Calculated properties

Crystal, Symmetry, Functional, net magnetization [μB per atom]
Cr₂MgSe₄, "Fd3̄m, no. 227", r²SCAN, 0.86
Yb2Sn2O7, Fd-3m, r²SCAN, 0.18
AgMnLa₂As₂O₂, "P4̄m2, no. 115", r²SCAN, 0.50
Zn₂MnBa₂As₂O₂, "I4/mmm, no. 139", r²SCAN, 0.00
Cu₃Sr₂O₄Cl₂, "I4/mmm, no. 139", r²SCAN, 0.09
NiPt3O6, Cmmm, r²SCAN+U, 0.00
K2NaCrF6, Fm-3m, r²SCAN+U, 0.30
Nb₃NiSe₆, "P6₃22, no. 182", r²SCAN, 0.00
V₂LuO₆, "P1̄, no. 2", r²SCAN+U, 0.00
CuCo₂P₂O₈, "P1̄, no. 2", r²SCAN+U, 0.00
UGeTe, "I4/mmm, no. 139", r²SCAN, 0.00
RbVH₂P₂O₆, "Cmc2₁, no. 36", r²SCAN+U, 0.17
Nb₂Cu₃O₈, "P1̄, no. 2", r²SCAN, 0.00
Ni₁₅O₂₈, "P1̄, no. 2", r²SCAN+U, 0.02
tavorite-type lithium nickel fluorosulfate, -, r²SCAN+U, 0.00
V₃GaO₈, "Cm, no. 8", r²SCAN+U, 0.17